Relaxed structures from a DFT study of B on Ga's site next to Mn on Ga's site in GaN (P63mc)

They can include metastable forms, forms that only their symmetry keeps from distorting, and reference structures, such as a clean host or a free molecule. Many lattices were held, and may come from another functional. Learned potentials proposed many of the starting structures, and made any amorphous part.

A supercell with the defect (1 B, 34 Ga, 1 Mn and 36 N atoms, net moment 4 μB), relaxed in r2SCAN:
72
Lattice="-7.9599 2.7574 5.1846 7.9599 -2.7574 5.1846 4.7759 8.2721 5.1846" pbc="T T T"
N -0.027 1.826 1.959
Ga 1.567 0.874 2.522
Ga -1.621 0.915 2.602
N 6.361 -1.843 4.538
N 1.578 0.914 4.497
N 4.766 0.918 4.538
N -3.185 3.675 4.498
N -1.653 0.925 4.56
N 0.008 3.672 4.556
N 3.213 3.712 4.554
Ga 4.756 -0.931 5.171
Ga -0.018 1.823 5.183
Ga 3.167 1.848 5.176
Ga 6.386 1.807 5.173
Ga -3.283 1.863 5.174
Ga -1.606 4.588 5.175
Ga 1.602 4.601 5.196
Ga 4.831 4.627 5.189
Ga 3.26 7.358 5.191
N 6.358 7.335 6.87
N 4.738 -0.939 7.138
N -3.196 1.845 7.125
N 6.374 1.829 7.126
N -4.827 4.619 7.13
N -1.594 4.583 7.135
N 4.784 4.581 7.139
N 7.962 4.591 7.139
N 0.001 7.372 7.149
N 3.185 7.351 7.139
N 0.02 1.808 7.157
N 3.158 1.825 7.153
N 1.596 4.594 7.155
Ga 4.801 6.441 7.711
Ga 7.923 6.448 7.702
Ga -1.604 0.919 7.768
Ga 1.597 0.855 7.834
Ga 4.779 0.91 7.753
Ga 7.962 0.908 7.781
Ga -3.205 3.683 7.76
Ga 0.007 3.656 7.778
Ga 3.194 3.673 7.791
Ga 6.377 3.666 7.782
Ga 9.56 3.685 7.783
Ga -1.587 6.428 7.77
Ga 1.592 6.441 7.782
Ga -4.78 6.455 7.778
Ga -0.052 9.208 7.829
N 0.036 3.613 9.735
N 6.389 3.679 9.739
N 9.602 3.686 9.742
N -1.578 6.407 9.722
N 7.944 6.44 9.673
N 1.566 6.466 9.74
N 4.786 6.452 9.681
N 3.21 3.693 9.758
N -2.96 9.297 9.823
N -0.242 9.302 9.818
N 1.587 0.583 9.853
Mn 3.1 1.8 10.348
Ga 6.368 7.358 10.346
Ga 0.024 1.75 10.384
Ga 1.593 4.605 10.379
Ga 4.798 4.62 10.373
Ga 7.985 4.611 10.365
Ga -0.044 7.398 10.375
Ga 3.187 7.35 10.37
B -1.609 10.076 10.374
N 1.583 4.604 12.331
N 4.783 4.619 12.341
N 3.208 7.341 12.339
N 6.365 7.348 12.284
Ga 4.82 6.456 13.018

A supercell with the defect (1 B, 34 Ga, 1 Mn and 36 N atoms, net moment 4 μB), relaxed in HSE06:
72
Lattice="-7.9599 2.7574 5.1846 7.9599 -2.7574 5.1846 4.7759 8.2721 5.1846" pbc="T T T"
N -0.028 1.825 1.96
Ga 1.566 0.876 2.52
Ga -1.622 0.913 2.602
N 6.359 -1.844 4.539
N 1.579 0.914 4.497
N 4.766 0.918 4.54
N -3.176 3.67 4.495
N -1.652 0.922 4.56
N 0.009 3.671 4.556
N 3.213 3.712 4.555
Ga 4.755 -0.932 5.17
Ga -0.017 1.823 5.18
Ga 3.168 1.848 5.176
Ga 6.384 1.808 5.174
Ga -3.28 1.862 5.174
Ga -1.603 4.588 5.173
Ga 1.602 4.601 5.194
Ga 4.831 4.628 5.19
Ga 3.258 7.358 5.192
N 6.358 7.335 6.871
N 4.739 -0.94 7.139
N -3.195 1.845 7.125
N 6.374 1.829 7.127
N -4.827 4.62 7.133
N -1.594 4.584 7.136
N 4.784 4.581 7.139
N 7.962 4.59 7.139
N 0.001 7.372 7.15
N 3.184 7.35 7.139
N 0.018 1.809 7.157
N 3.158 1.825 7.156
N 1.595 4.594 7.155
Ga 4.801 6.44 7.71
Ga 7.925 6.447 7.7
Ga -1.604 0.918 7.767
Ga 1.594 0.854 7.829
Ga 4.78 0.909 7.752
Ga 7.961 0.908 7.78
Ga -3.202 3.682 7.761
Ga 0.006 3.656 7.778
Ga 3.194 3.675 7.789
Ga 6.376 3.667 7.781
Ga 9.559 3.684 7.782
Ga -1.586 6.428 7.77
Ga 1.591 6.441 7.782
Ga -4.779 6.456 7.779
Ga -0.053 9.21 7.827
N 0.035 3.613 9.737
N 6.388 3.679 9.739
N 9.601 3.686 9.742
N -1.579 6.408 9.724
N 7.943 6.44 9.673
N 1.565 6.466 9.741
N 4.786 6.451 9.682
N 3.21 3.698 9.759
N -2.96 9.298 9.825
N -0.242 9.304 9.819
N 1.585 0.585 9.855
Mn 3.105 1.799 10.346
Ga 6.367 7.358 10.345
Ga 0.016 1.75 10.385
Ga 1.591 4.605 10.379
Ga 4.798 4.621 10.373
Ga 7.984 4.612 10.364
Ga 3.186 7.349 10.369
Ga -0.045 7.398 10.374
B -1.609 10.077 10.375
N 1.584 4.603 12.332
N 4.784 4.619 12.343
N 3.207 7.34 12.34
N 6.364 7.348 12.283
Ga 4.82 6.457 13.017

A supercell with the defect (1 B, 34 Ga, 1 Mn and 36 N atoms, net moment 4 μB), relaxed in PBEsol:
72
Lattice="-7.9599 2.7574 5.1846 7.9599 -2.7574 5.1846 4.7759 8.2721 5.1846" pbc="T T T"
N -0.028 1.826 1.958
Ga 1.566 0.873 2.518
Ga -1.621 0.916 2.602
N 6.364 -1.841 4.538
N 1.577 0.914 4.493
N 4.766 0.919 4.535
N -3.199 3.684 4.499
N -1.656 0.927 4.56
N 0.005 3.673 4.557
N 3.212 3.713 4.552
Ga 4.757 -0.931 5.17
Ga -0.018 1.823 5.182
Ga 3.166 1.848 5.174
Ga 6.385 1.807 5.173
Ga -3.288 1.865 5.175
Ga -1.61 4.59 5.175
Ga 1.601 4.601 5.196
Ga 4.83 4.628 5.189
Ga 3.262 7.359 5.191
N 6.358 7.333 6.866
N 4.738 -0.939 7.139
N -3.196 1.846 7.125
N 3.158 1.825 7.149
N 6.373 1.828 7.126
N -4.83 4.621 7.116
N -1.595 4.584 7.134
N 4.782 4.58 7.14
N 7.963 4.59 7.139
N 0.001 7.372 7.15
N 3.185 7.351 7.139
N 0.022 1.808 7.158
N 1.597 4.593 7.156
Ga 4.801 6.44 7.712
Ga 7.923 6.448 7.703
Ga -1.602 0.92 7.768
Ga 1.6 0.857 7.839
Ga 4.777 0.911 7.752
Ga 7.961 0.907 7.781
Ga -3.206 3.685 7.756
Ga 0.006 3.656 7.778
Ga 3.194 3.669 7.793
Ga 6.377 3.667 7.781
Ga 9.56 3.685 7.783
Ga -1.587 6.428 7.771
Ga 1.593 6.441 7.783
Ga -4.78 6.455 7.776
Ga -0.053 9.209 7.83
N 0.035 3.614 9.734
N 6.389 3.68 9.738
N 9.603 3.687 9.742
N -1.578 6.407 9.723
N 7.944 6.44 9.673
N 1.567 6.463 9.74
N 4.786 6.451 9.681
N 3.213 3.678 9.764
N -2.956 9.3 9.825
N -0.245 9.303 9.82
N 1.6 0.582 9.86
Ga 6.368 7.359 10.347
Ga 0.031 1.751 10.383
Mn 3.102 1.798 10.352
Ga 1.594 4.599 10.38
Ga 4.798 4.618 10.374
Ga 7.985 4.612 10.366
Ga -0.042 7.396 10.374
Ga 3.186 7.351 10.37
B -1.606 10.073 10.377
N 1.582 4.604 12.331
N 4.783 4.619 12.342
N 3.208 7.341 12.339
N 6.365 7.35 12.285
Ga 4.82 6.457 13.019

A supercell with the defect (1 B, 34 Ga, 1 Mn and 36 N atoms, net moment 4 μB), relaxed in RPBE:
72
Lattice="-7.9599 2.7574 5.1846 7.9599 -2.7574 5.1846 4.7759 8.2721 5.1846" pbc="T T T"
N -0.029 1.825 1.959
Ga 1.566 0.87 2.516
Ga -1.623 0.915 2.603
N 6.363 -1.841 4.538
N 1.577 0.915 4.491
N 4.765 0.919 4.536
N -3.198 3.685 4.498
N -1.659 0.928 4.562
N 0.005 3.672 4.558
N 3.214 3.714 4.553
Ga 4.757 -0.931 5.17
Ga -0.02 1.822 5.182
Ga 3.165 1.849 5.174
Ga 6.387 1.804 5.172
Ga -3.292 1.866 5.173
Ga -1.611 4.589 5.175
Ga 1.601 4.601 5.197
Ga 4.831 4.628 5.188
Ga 3.265 7.357 5.19
N 6.358 7.332 6.858
N 4.736 -0.94 7.139
N -3.196 1.846 7.125
N 6.373 1.828 7.126
N -4.83 4.622 7.119
N -1.595 4.583 7.135
N 4.783 4.579 7.14
N 7.964 4.59 7.139
N 0.002 7.373 7.15
N 3.185 7.351 7.139
N 0.022 1.807 7.157
N 3.156 1.825 7.15
N 1.597 4.594 7.157
Ga 4.804 6.441 7.71
Ga 7.922 6.449 7.701
Ga -1.604 0.92 7.767
Ga 1.599 0.856 7.842
Ga 4.777 0.911 7.75
Ga 7.962 0.906 7.782
Ga -3.208 3.686 7.757
Ga 0.006 3.655 7.777
Ga 3.194 3.67 7.794
Ga 6.378 3.666 7.782
Ga 9.561 3.685 7.784
Ga -1.586 6.428 7.77
Ga 1.593 6.441 7.783
Ga -4.78 6.456 7.777
Ga -0.053 9.209 7.833
N 0.038 3.61 9.734
N 6.391 3.68 9.74
N 9.606 3.687 9.743
N -1.577 6.405 9.723
N 7.944 6.441 9.67
N 1.567 6.465 9.741
N 4.786 6.452 9.679
N 3.214 3.683 9.765
N -2.95 9.3 9.828
N -0.252 9.305 9.823
N 1.596 0.573 9.86
Mn 3.094 1.801 10.347
Ga 6.368 7.36 10.346
Ga 0.032 1.748 10.382
Ga 1.594 4.601 10.38
Ga 4.801 4.621 10.375
Ga 7.988 4.613 10.366
Ga -0.042 7.398 10.374
Ga 3.188 7.35 10.371
B -1.607 10.071 10.378
N 1.582 4.605 12.331
N 4.784 4.62 12.343
N 3.21 7.34 12.34
N 6.365 7.35 12.283
Ga 4.821 6.457 13.023
